First-principles data

With HSE06, we obtain for a sheet of SnGeSe2 (remark: doubtful) an electron affinity of 3.56 eV.
Calculations on an ultrathin sheet of Ag1 I2 In1 (uniaxial Δa/a_0 = +1.6%, with a the shortest lattice vector) with LAK yield an electron affinity of 3.20 eV.
With PBE0@PBE, we obtain for an ultrathin sheet of ordered WS1.5Se0.5 (both in-plane lattice constants changed by +2%) (remark: doubtful) an electron affinity of 3.77 eV.
With PBE, we obtain for a sheet of InGaSSe (+2.4% uniaxial strain in its plane, at right angles to a shortest lattice vector) (remark: doubtful) an electron affinity of 4.81 eV.
With PBE, we obtain for an ultrathin sheet of ordered Mo0.75W0.25S2 (both in-plane lattice constants changed by +3.2%) an electron affinity of 4.67 eV.
Calculations on an ultrathin sheet of Pt1 Se2 with PBE yield an electron affinity of 4.37 eV.
With r²SCAN, we obtain for a sheet of MoS2 an electron affinity of 4.43 eV.
With r²SCAN, we obtain for an ultrathin sheet of ordered In0.75Ga0.25Se0.75S0.25 (both in-plane lattice constants changed by -1.2%) (remark: doubtful) an electron affinity of 3.79 eV.
With LAK, we obtain for an ultrathin sheet of Ge1 S1 (remark: doubtful) an electron affinity of 3.84 eV.
With r²SCAN, we obtain for an ultrathin sheet of ordered InTe0.25Se0.25S0.5 (remark: doubtful) an electron affinity of 4.34 eV.
With WC, we obtain for an ultrathin sheet of Pt1 Se4 Sn1 an electron affinity of 4.66 eV.
With PBEsol, we obtain for an ultrathin sheet of Cr1 O6 W1 (remark: doubtful) an electron affinity of 8.02 eV.
With MS2, we obtain for an ultrathin sheet of O1 Sn1 an electron affinity of 2.56 eV.
Calculations on an ultrathin sheet of Cu2 S4 W1 with rev-vdW-DF2 yield an electron affinity of 4.16 eV.
Calculations on an ultrathin sheet of Bi1 Sb1 Te3 (both in-plane lattice constants changed by -3%) with PBEsol+D3 (remark: doubtful) yield an electron affinity of 3.79 eV.
With PBE, we obtain for an ultrathin sheet of Ga1 Te1 an electron affinity of 3.48 eV.